First-principles data

Crystal  Symmetry  Case  Method  Remark  Result
zinc selenide  -  Li-Cl pair (Li_{Zn}–Cl_{Se}), charge 0, atom: Se with 3 Zn at 2.41 to 2.42 Å and 1 Li at 2.48 Å, 2.5 Å from the defect  HSE06 ΔSCF on r2SCAN geometries  such values missed their lab check, which had only other elements  core-level Se 3d binding-energy shift (relative to the perfect crystal) -0.43 eV
single-layer WSe2 with an amorphous HfO2 overlayer  -  Se atom (bonded to 3 W at 2.49 to 2.50 Å; 3.5 Å from the defect's centre; 1.4 Å into the monolayer WSe2 from the other interface) at a Se vacancy (charge 0; 1.6 Å into the monolayer WSe2 from the interface) in a stack  r2SCAN ΔSCF on HSE06+D3(BJ) geometries  atoms' shifts narrowly missed their lab check; one small model of the interface  core-level Se 3d binding-energy shift (relative to the mean line inside the monolayer WSe2 without the defect) -0.14 eV
2H-MoS2  P63/mmc  O on S's site next to Se on S's site, 2H polytype, at the measured lattice, charge 0, atom: Se with 3 Mo at 2.51 to 2.54 Å, 5 S at 3.12 to 3.23 Å and 1 O at 3.19 Å, part of the defect  PBEsol ΔSCF on r2SCAN geometries  such values missed their lab check, which had only other elements  core-level Se 3d binding-energy shift (relative to Se on S's site at charge 0) -0.04 eV